Calculated properties

Q: What does DFT-PBEsol give for CoPt3(11-20) surface in R-3m, no. 166 (13.6 Å film)?
A: The mean NN distance is 2.563 Å, the film thickness t from the outermost nuclear positions is 12.08 Å and the closest atom–atom distance is 2.392 Å.

Q: What does DFT-HSE06 give for the (001) surface of SrTeO4 in Pbcn (7.6 Å film)?
A: The mean NN distance is 1.962 Å, the film thickness t from the outermost nuclear positions is 6.891 Å and the closest atom–atom distance is 1.808 Å.

Q: What does DFT-r2SCAN give for Zr2TiZn3(101) surface in P4/mmm, no. 123 (6.1 Å film)?
A: The mean NN distance is 2.761 Å, the film thickness t from the outermost nuclear positions is 5.122 Å and the closest atom–atom distance is 2.673 Å.

Q: What does DFT-r2SCAN give for the (110) surface of Fe4Rh5Zn in P4/mmm (4.2 Å film)?
A: The mean NN distance is 2.493 Å, the film thickness t from the outermost nuclear positions is 2.328 Å and the closest atom–atom distance is 2.461 Å.

Q: What does r2SCAN+rVV10 give for a sheet of SnTe in Pnma, no. 62 (3 layers)?
A: The mean NN distance is 2.921 Å, the thickness d from the bottommost to the topmost atom is 15.27 Å and the average spacing between neighboring layers is 6.142 Å.

Q: What does DFT-PBEsol give for a (001) film of In6GaBi2 (about 8 Å thick (on the ordered crystal's own axes), with Mg for the outermost In)?
A: The mean NN distance is 2.961 Å, the thickness d from the bottommost to the topmost atom is 4.967 Å and the substituent–host nearest-neighbor distance in the film is 2.877 Å.

Task: estimate the DFT-r2SCAN result for Sc4PS4(110) surface in I4/m, no. 87 (11.5 Å film).
Answer: mean NN distance 2.501 Å, film thickness t from the outermost nuclear positions 11.27 Å and closest atom–atom distance 2.411 Å

Task: estimate the DFT-r2SCAN result for the (10-11) surface of HfNiSi in R-3m (3.5 Å film).
Answer: mean NN distance 2.371 Å, film thickness t from the outermost nuclear positions 2.237 Å and closest atom–atom distance 2.258 Å

Task: estimate the DFT-PBEsol result for GdRuO4(001) surface in P2_1/c, no. 14 (3.6 Å film) (remark: not the ground state).
Answer: mean NN distance 1.910 Å, film thickness t from the outermost nuclear positions 3.159 Å and closest atom–atom distance 1.795 Å

Q: What does DFT-PBEsol give for a (110) film of HgTl (about 11 Å thick, with Zn for the outermost Hg)?
A: The mean NN distance is 3.088 Å, the thickness d from the bottommost to the topmost atom is 7.760 Å and the substituent–host nearest-neighbor distance in the film is 2.980 Å.

Q: What does DFT-HSE06 give for ordered AlP0.2Sb0.8(11-20) surface in R3m, no. 160 (4.3 Å film)?
A: The mean NN distance is 2.516 Å, the film thickness t from the outermost nuclear positions is 2.858 Å and the closest atom–atom distance is 2.292 Å.

Task: estimate the DFT-PBEsol result for Y6AuSe5(010) surface in C2/m, no. 12 (12.1 Å film).
Answer: mean NN distance 2.811 Å, film thickness t from the outermost nuclear positions 10.36 Å and closest atom–atom distance 2.724 Å